First-principles data

transition-state theory on HSE06-D3(BJ)//r2SCAN+rVV10 run on methylated a-SiO₂ slab modeling SiOCH, bearing 2.8 Si-CH₃ groups and 1.4 OH groups per nm², hexafluoroacetylacetone (enol) adsorbed, 1.45 nm² cell, gas at 10 Pa (remark: not checked against measurements; one patch of a glass that a learned potential made; the slab may have a lower form) finished: log10 θ_mol,eq (fractional, non-reactive) at 250 °C = -7.6
transition-state theory on rev-vdW-DF2//r2SCAN+rVV10 run on bare W(110), bis(tert-butylimido)bis(dimethylamido)molybdenum adsorbed on a full inhibitor layer of aniline (bound by aniline → C6H6N* + ½ H2; 2.0 per nm²), 1.48 nm² cell, gas at 10 Pa (remark: not checked against measurements; with estimated vibrations) finished: log10 θ_mol,eq (fractional, non-reactive) at 250 °C = -7.5
transition-state theory on rev-vdW-DF2//r2SCAN+rVV10 run on a-Si₃N₄ with an areal density of 4.3 per nm² for NH₂ and 4.3 per nm² for NH, (cyclopentadienyl)tris(dimethylamido)hafnium adsorbed on a full inhibitor layer of 1,2,4-triazole (bound by triazole + NH2* → C2H2N3* + NH3; 3.4 per nm²), 1.16 nm² cell, gas at 10 Pa (remark: not checked against measurements; one patch of a glass that a learned potential made; the slab has a lower form; with estimated vibrations) finished: log10 θ_mol,eq (fractional, non-reactive) at 250 °C = -10.4